Simulation summary

rock-salt InN (Fm-3m), (110) surface, 6.6 Å film / DFT (PBE) / electronic DOS in a window of about ±0.2 eV centered on the Fermi energy: 0.201 states/eV per atom
Pt4Te3SSe4, sheet / hybrid DFT (HSE06) (remark: doubtful: it includes the strain energy of another functional's geometry) / enthalpy of mixing from the two-dimensional end members PtSSe and PtTeSe of the same structure type: -1.240 meV per atom
trigonal TiSiC2 (P3m1), aluminum incorporated on the silicon sublattice (Al_Si) (site 1 of 2), site fraction 1/8 / DFT-LDA (remark: doubtful: the moment doesn't fit the electron count, so bands are partly filled on this k-mesh) / calculated maximum bandgap in the neighbourhood of the Fermi energy: 0.775 eV / calculated occupied-unoccupied gap: 0.000 eV
rhombohedral SbBN2(11-20) surface (R3m), film thickness 8.6 Å / DFT (PBEsol) (remark: doubtful: the cells may differ in a second way, such as a distortion that only some of them made, so their differences needn't come from the stated change) / valence band maximum below the vacuum level: 4.57 eV
VFe2CoN (Pmmm) / MACE-MPA-0 (machine-learned potential) / mean atomic volume: 10.7 Å^3/atom
MoPt2-type VNi2(001) surface, film thickness 3.7 Å / MEAM (force field) / surface energy γ: 2.44 J m⁻²
rhombohedral MoRe3S4Te4 (R3m), bromine incorporated on the sulfur sublattice (Br_S) (next to 3 Re), site fraction 1/8 / DFT (r2SCAN) / electronic DOS in a window of about ±0.4 eV centered on the Fermi energy: 0.190 states/eV per atom
orthorhombic Nb2O5(010) surface (Pmmn), film thickness 6.5 Å / DFT (r2SCAN) / surface energy γ: 0.81 J m⁻²
21R-SiC, gallium incorporated on the silicon sublattice (Ga_Si) (site 2 of 7), 14.3% Ga doping / GFN1-xTB (tight binding) / calculated maximum bandgap in the neighbourhood of the Fermi energy: 1.692 eV / calculated occupied-unoccupied gap: 0.000 eV [observed: undoped SiC (21R, R3m): band gap 2.86 eV (4.2 K, indirect, exciton gap (exciton binding energy not added))]
ScAl3N4 (Pm-3m), neutral N vacancy (next to 6 Al), 32-atom cell / DFT (PBE) / calculated maximum bandgap in the neighbourhood of the Fermi energy: 2.154 eV / calculated occupied-unoccupied gap: 0.000 eV
monoclinic WGeSi(001) surface (C2/m), film thickness 6.0 Å / DFT (PBEsol) / vacuum work function: 4.87 eV
triclinic SnSiGeO6 (P1) / SevenNet-0 (machine-learned potential) / mean atomic volume: 15.3 Å^3/atom
tetragonal LaNi2B2C(100) surface (I4/mmm), film thickness 7.5 Å / DFT (PBEsol) / nearest-neighbor distance averaged over all atoms: 1.855 Å / slab thickness between the outermost nuclei: 5.824 Å / shortest interatomic distance: 1.464 Å
ThCr2Si2-type LaCo2P2(101) surface, film thickness 10.6 Å / DFT (PBE) / electronic DOS in a window of about ±0.2 eV centered on the Fermi energy: 0.798 states/eV per atom / spin polarisation of the electronic states near the Fermi level: 0.81 % / maximum site-projected spin moment: 0.022 μB
TaNbW2S8, free-standing 2D crystal / PET-OMAD-S (machine-learned potential) / average in-plane Young's modulus of the sheet: 97.61 N/m / enthalpy of mixing from the two-dimensional end members NbWS4 and TaWS4 of the same structure type: -0.489 meV per atom
YScInN3 (I4mm) / DFT-LDA (remark: doubtful) / effective mass of electrons: 0.26 m_e